| formula | space group | system | functional | remark | surface energy [J/m2] |
|---|---|---|---|---|---|
| Ba2BiInO6 | Fm-3m | (311) surface | DFT-r2SCAN | - | 1.09 |
| Ta3W | No. 71 | (1 1 4) surface | DFT-r2SCAN | - | 3.14 |
| FeLaO6Te | No. 163 | (10-13) surface | DFT-r2SCAN | perhaps lowered by a distortion | 1.10 |
| Pd7Se2 | No. 14 | (1 0 -2) surface | r2SCAN+rVV10 | - | 1.22 |
| ThRhAl | P-62m | (21-31) surface | DFT-r2SCAN | - | 1.49 |
| SrGeTeO6 | P312 | (0001) surface | r2SCAN+rVV10 | - | 1.19 |
| SmAuCd | P-62m | (10-11) surface | DFT-r2SCAN | - | 1.10 |
| Ca2CdAs2 | Cmc21 | (011) surface | DFT-r2SCAN | may be polar | 0.80 |
| Rb16CuHg7F32 | Pmmm | (010) surface | DFT-r2SCAN | - | 0.24 |
| Mg2SnZr | No. 129 | (0 0 1) surface | DFT-r2SCAN | - | 0.73 |
| CaF5Sb | No. 9 | (0 0 1) surface | DFT-r2SCAN | perhaps lowered by a distortion | 0.33 |
| SrPd3In2 | P6/mmm | (11-20) surface | r2SCAN+rVV10 | - | 1.36 |
| Ti4MoTe4 | I4/m | (110) surface | DFT-r2SCAN | - | 0.25 |
| Cu2ZnSiSeS3 | P1 | (101) surface | DFT-r2SCAN | - | 0.52 |
| P4O3S6 | P21/m | (111) surface | r2SCAN+rVV10 | - | 0.14 |
| Sb3Ti4 | No. 220 | (4 1 1) surface | DFT-r2SCAN | - | 1.18 |